[transition-state theory on RPBE//r2SCAN+rVV10] hydrogen-terminated Si(001)-2×1 surface, reaction GeCl4(g) + H* → GeCl3* + HCl(g) (exchange with a surface group; the two bonds swap partners) at a surface Si atom, 2.36 nm² surface cell (remark: not checked against measurements): lg(r/s⁻¹) per free surface site, gas → TS, 1 Torr, 400 °C = -15.2, lg(r/s⁻¹) per free surface site, gas → TS, 1 Torr, 600 °C = -11.0, lg(r/s⁻¹) per free surface site, gas → TS, 1 Torr, 800 °C = -8.3, lg(r/s⁻¹) per free surface site, gas → TS, 1 Torr, 1000 °C = -6.5
[transition-state theory on HSE06-D3(BJ)//r2SCAN+rVV10] α-cristobalite SiO2(101) with 4.9 single silanols per nm², reaction O-SiPh(OMe)2* + H2O → O-SiPh(OH)(OMe)* + MeOH (co-reactant's ligand exchange; following O-H* + SiPh(OMe)3 → O-SiPh(OMe)2* + MeOH; the grafted Si is bonded to one O of the surface), 1.63 nm² cell (remark: r2SCAN+rVV10 missed its lab check on barriers; a higher saddle may lie on the way): lg(r/s⁻¹) per free surface site, gas → TS, 1 Torr, 100 °C = -7.4, lg(r/s⁻¹) per free surface site, gas → TS, 1 Torr, 200 °C = -5.8, lg(r/s⁻¹) per free surface site, gas → TS, 1 Torr, 300 °C = -4.7, lg(r/s⁻¹) per free surface site, gas → TS, 1 Torr, 400 °C = -3.9, lg(k/s⁻¹), adsorbed state → TS, at 100 °C = -6.5, lg(k/s⁻¹), adsorbed state → TS, at 200 °C = -2.8